Sc3Ru2Cd in No. 123 by DFT-r2SCAN -> reflectance at a wavelength of 450 nm 43 %, reflectance at a wavelength of 550 nm 44 %, reflectance at a wavelength of 633 nm 45 %, reflectance at a wavelength of 650 nm 45 %
Mg3Rh2Cu3 in No. 47 by DFT-r2SCAN -> interband imaginary permittivity ε″ at 0.5 eV 58, interband imaginary permittivity ε″ at 0.75 eV 47, interband imaginary permittivity ε″ at 1 eV 33, interband imaginary permittivity ε″ at 1.25 eV 27, interband imaginary permittivity ε″ at 1.5 eV 24, interband imaginary permittivity ε″ at 2 eV 16
Na2LiInSb2 in Ibam by DFT-HSE06 -> calculated minimum direct energy gap 0.70 eV, calculated E_g^SOC 0.22 eV, calculated smallest direct gap including spin–orbit coupling (SOC) 0.51 eV
Ba3AuSn3 in No. 12, recoil-free γ-ray resonance absorption by tin-119 by DFT-r2SCAN -> average isomer shift relative to CaSnO3 or SnO2 2.03 mm/s
Hf2TiP2 in No. 127 by DFT-r2SCAN -> average QTAIM charge of Hf 1.34 e, average QTAIM charge of Ti 0.99 e, average QTAIM charge of P -1.83 e
Ce2(CN2)N2 in P-3m1 by DFT-r2SCAN -> valence-band separation E_v1 − E_v2 0.67 eV
argyrodite Ag7PSe6 by DFT-r2SCAN -> valence-band separation E_v1 − E_v2 0.00 eV
TaV2MoO6 in No. 146 by r2SCAN+U shifted to the HSE06 gap -> n_⊥c (λ = 589 nm) 2.87, refractive index along the c axis at 589 nm 2.89
Sr4FeRuO8 in No. 65 by r2SCAN+U -> stiffness coefficient c11 219 GPa, stiffness coefficient c12 84.3 GPa, stiffness coefficient c13 81.7 GPa, stiffness coefficient c22 241 GPa, stiffness coefficient c23 85.0 GPa, stiffness coefficient c33 217 GPa
Co3Al in No. 59 by DFT-r2SCAN -> net magnetization 1.21 T, electron spin polarisation at ε_F -50 %
SrSmCuSe3 in Cmcm by r2SCAN+rVV10 -> effective mass of electrons 0.62 m0
HfPdZn11 in No. 12 by DFT-r2SCAN -> interband imaginary permittivity ε″ at 0.5 eV 80, interband imaginary permittivity ε″ at 0.75 eV 68, interband imaginary permittivity ε″ at 1 eV 45, interband imaginary permittivity ε″ at 1.25 eV 31, interband imaginary permittivity ε″ at 1.5 eV 24, interband imaginary permittivity ε″ at 2 eV 21